rhombohedral Ga3Al2P2As3 (space group R3m), (11-20) surface plane, 6.0 Å film by SevenNet-l3i5 (machine-learned potential) => surface energy γ 0.71 J/m^2
monoclinic CuSn4AuBi4 (space group C2), (100) surface plane, 13.2 Å film by PET-OMAD-S (machine-learned potential) => surface energy γ 0.45 J/m^2
chalcopyrite MgSnAs2, (110) surface plane, 6.5 Å film by revPBE+D3(BJ) (remark: doubtful: it includes the strain energy of another functional's geometry) => surface energy γ 0.84 J/m^2
tetragonal BaLi2GeS4 (space group I-42m), (100) surface plane, 13.4 Å film by r2SCAN+D3(BJ) (remark: doubtful: it includes the strain energy of another functional's geometry) => surface energy γ 0.63 J/m^2